DFT results

At the DFT-r2SCAN level, PdAl6 in Cmcm shows a lightness (L*) of 92, an a* value of 0.00, a color parameter b* of 2 and a C* (CIELAB color) of 2.
At the DFT-r2SCAN level, IrSnBi in F-43m shows a lightness (L*) of 78, an a* value of -6, a color parameter b* of 9 and a C* (CIELAB color) of 11.
According to DFT-r2SCAN, BaYSn2 in P4/mmm has a lightness (L*) of 73, an a* value of 3, a color parameter b* of -4 and a C* (CIELAB color) of 5.
At the DFT-r2SCAN level, LaAu2InGe in P4/nmm shows a lightness (L*) of 77, an a* value of -1, a color parameter b* of 1 and a C* (CIELAB color) of 1.
According to DFT-r2SCAN, Ca8PdAu2 in C2/m has a lightness (L*) of 83, an a* value of -4, a color parameter b* of 11 and a C* (CIELAB color) of 12.
At the DFT-r2SCAN level, ZnPd2PtO6 in Cmmm shows a lightness (L*) of 73, an a* value of -2, a color parameter b* of 3 and a C* (CIELAB color) of 4.
At the DFT-r2SCAN level, La3Pt4Zn7 in C2/m shows a lightness (L*) of 82, an a* value of 0.00, a color parameter b* of 11 and a C* (CIELAB color) of 11.
According to DFT-r2SCAN, Fe5RhIr2 in I4/mmm has a lightness (L*) of 78, an a* value of -1, a color parameter b* of -1 and a C* (CIELAB color) of 1.